oxygen vacancy near the a-HfO₂/a-Al₂O₃ interface, within a-HfO₂, 4.1 Å beyond interface 1, first shell of 3 Hf | hybrid DFT (HSE06) (remark: one site in one model; the glass itself may hold the carrier; this method missed its lab check; includes rebonding) | unrelaxed trap level (-2 → -1, initial-state geometry) above the valence band top of amorphous HfO₂ 4.11 eV | reorganization energy in the final charge state, q = -2 → -1 0.98 eV | configuration coordinate displacement ΔQ for the -1/-2 transition 5.7 amu^½ Å
near-interface Ta_Hf in an a-HfO₂/a-SiO₂ stack, within a-HfO₂, 0.1 Å beyond interface 2, first shell of 7 O | hybrid DFT (HSE06) (remark: one site in one model; a metastable level; includes a wider rearrangement of the stack; this method missed its lab check; includes rebonding) | unrelaxed trap level (+1 → 0, initial-state geometry) above the valence band top of amorphous HfO₂ 5.65 eV | reorganization energy in the final charge state, q = +1 → 0 1.28 eV | unrelaxed trap level (0 → +1, initial-state geometry) above the valence band top of amorphous HfO₂ 3.01 eV | reorganization energy in the final charge state, q = 0 → +1 1.36 eV | configuration coordinate displacement ΔQ for the +1/0 transition 7.6 amu^½ Å